## orthorhombic ordered Sr1.5Ca0.5Ga [Immm, orthorhombic]
r2SCAN results
magnetic moment per atom: 0.0 Bohr magnetons per atom